DFT results

- cubic TaRu3B in Pm-3m, no. 221, neutral Ru antisite on the B site, calculated in a cell of 40 atoms: r2SCAN mean outward displacement of first-shell atoms from the defect site 0.024 Å, maximum atomic displacement in the host lattice 0.771 Å
- monoclinic ordered Ga0.25Al0.75Sb in Pm, no. 6, neutral vacant Ga site, calculated in a cell of 32 atoms: r2SCAN mean outward displacement of first-shell atoms from the defect site -0.226 Å, maximum atomic displacement in the host lattice 0.250 Å
- tetragonal Y2RuCoSi2 in P-4m2, no. 115, neutral Si antisite on the Co site, calculated in a cell of 24 atoms: r2SCAN mean outward displacement of first-shell atoms from the defect site 0.142 Å, maximum atomic displacement in the host lattice 0.151 Å
- orthorhombic Ca5Si2Bi in Fmmm, no. 69, neutral Ca antisite on the Bi site, calculated in a cell of 32 atoms: r2SCAN mean outward displacement of first-shell atoms from the defect site 0.099 Å, maximum atomic displacement in the host lattice 0.149 Å
- orthorhombic Hf4Al3 in Cmmm, no. 65, neutral vacant Hf site (15-fold site), calculated in a cell of 28 atoms: r2SCAN mean outward displacement of first-shell atoms from the defect site 0.025 Å, maximum atomic displacement in the host lattice 0.075 Å
- tetragonal Ta3WMo2N4 in P4mm, no. 99, neutral W antisite on the Mo site (14-fold site), calculated in a cell of 40 atoms: r2SCAN mean outward displacement of first-shell atoms from the defect site 0.002 Å, maximum atomic displacement in the host lattice 0.004 Å
- rhombohedral ordered Ge0.75Si0.25 in R-3, no. 148, neutral vacant Si site, calculated in a cell of 64 atoms: r2SCAN mean outward displacement of first-shell atoms from the defect site -0.410 Å, maximum atomic displacement in the host lattice 1.138 Å
- beta-tellurium(I) iodide, neutral I antisite on the Te site (3-fold site), calculated in a cell of 24 atoms: r2SCAN+D3(BJ) mean outward displacement of first-shell atoms from the defect site 0.291 Å, maximum atomic displacement in the host lattice 0.519 Å
- monoclinic NbWS2Se2 in Cm, no. 8, neutral S antisite on the Se site (site 1 of 4), calculated in a cell of 24 atoms: r2SCAN+D3(BJ) mean outward displacement of first-shell atoms from the defect site -0.036 Å, maximum atomic displacement in the host lattice 0.041 Å
- monoclinic NbW3S3Se5 in Pm, no. 6, neutral vacant Se site (site 1 of 5), calculated in a cell of 24 atoms: r2SCAN+rVV10 mean outward displacement of first-shell atoms from the defect site -0.109 Å, maximum atomic displacement in the host lattice 0.138 Å
- tetragonal Ru2NiCu in P4/mmm, no. 123, neutral Cu antisite on the Ru site, calculated in a cell of 36 atoms: r2SCAN mean outward displacement of first-shell atoms from the defect site 0.008 Å, maximum atomic displacement in the host lattice 0.063 Å
- MnCu3Te4 in P-43m, neutral Mn-on-Te antisite, 32-atom cell: r2SCAN mean outward displacement of first-shell atoms from the defect site -0.540 Å, maximum atomic displacement in the host lattice 0.847 Å